Calculated properties

At the r2SCAN+rVV10 level, Na2BiCl6 [C2/m] shows a mean atoms-in-molecules (AIM) charge on Na of 0.88 e, a mean atoms-in-molecules (AIM) charge on Bi of 1.85 e and a mean atoms-in-molecules (AIM) charge on Cl of -0.60 e. According to r²SCAN, warwickite MgScO(BO3) has a mean atoms-in-molecules (AIM) charge on Mg of 1.77 e, a mean atoms-in-molecules (AIM) charge on Sc of 2.10 e, a mean atoms-in-molecules (AIM) charge on B of 2.41 e and a mean atoms-in-molecules (AIM) charge on O of -1.57 e. According to r²SCAN, Mg2Cu5Ga4 [Fmmm] has a mean atoms-in-molecules (AIM) charge on Mg of 1.57 e, a mean atoms-in-molecules (AIM) charge on Cu of -0.43 e and a mean atoms-in-molecules (AIM) charge on Ga of -0.25 e. According to r²SCAN, Li2CaRuF8 [Cmmm] has a mean atoms-in-molecules (AIM) charge on Li of 0.92 e, a mean atoms-in-molecules (AIM) charge on Ca of 1.69 e, a mean atoms-in-molecules (AIM) charge on Ru of 2.21 e and a mean atoms-in-molecules (AIM) charge on F of -0.72 e.